Calculations on S2TlY (R-3m) (carriers: electrons) with full matrix elements in PBEsol, on HSE06's bands yield an electron mobility from full matrix elements of 13 cm²/(V s). Calculations on CaHgO2 (R-3m) with full matrix elements in PBEsol, on HSE06's bands (remark: not converged) yield an electron mobility from full matrix elements of 50 cm²/(V s).